First-principles data

MgHf5Ir6 (C2/m), Fe substituting for Ir (next to 6 Hf, 4 Ir and 2 Mg), 1 in 12 by r²SCAN -> average DOS within approximately ±0.4 eV of the Fermi level 0.504 states/eV per atom
TaAgPt3 (Cm) by r²SCAN -> atomic volume 15.9 Å³/atom
ordered Ta0.5Nb0.5W7 (Cmmm), neutral point defect V_W (site 3 of 6), 32-atom cell, from the pure elements by r2SCAN+SOC (remark: doubtful: it includes the strain energy of another functional's geometry) -> E_f 3.82 eV
Li2CaGe (Fm-3m), (110)-oriented surface, 13.9 Å film by GGA-PBEsol -> surface formation energy 0.82 J/m²
NaGeCl3 (R3c), neutral point defect V_Ge, 30-atom cell by mBEEF -> theoretical maximum bandgap in the neighbourhood of the Fermi energy 2.576 eV, theoretical energy of the lowest unoccupied state relative to the highest occupied state 1.802 eV
Bi6Se2S4Te3 (Cm) by GAM -> effective mass of electrons 0.18 m₀
YSc2Pd3 (P4/mmm) by optB88-vdW (remark: doubtful: it includes the strain energy of another functional's geometry) -> ΔEf -0.96 eV per atom
Zr6In2N (Fm-3m), (111) surface, 5.1 Å film by GGA-PBEsol -> surface formation energy 1.70 J/m²
Nb2In5 (P4/mbm), (100)-oriented surface, 5.0 Å film by HSE12s+SOC -> theoretical band-gap energy 0.00 eV
TiMoB4 (P6/mmm), neutral point defect V_Mo, 24-atom cell, from the pure elements by GGA-PBEsol -> E_f 1.19 eV
Ba3Sr3TiO8 (C2/m) by HSE -> mean nearest-neighbour (NN) distance of strontium for a coordination number of 6 2.604 angstrom, mean nearest-neighbour (NN) distance of barium for a coordination number of 6 2.643 angstrom
ZnHfN2 (I-42d), (110)-oriented surface, 8.3 Å film by MACE-MPA-0 (machine-learned potential) -> surface formation energy 1.57 J/m²